Simulation summary

B_Si at the a-Ti₀.₅₀Si₀.₅₀/Si contact (plane 5, site 2, 4 Si neighbours, sample 5) by r2SCAN (VASP, unrelaxed, cells: 4) => energy change on segregation from the bulk -0.7 eV, ΔSBH for electrons 0.895 eV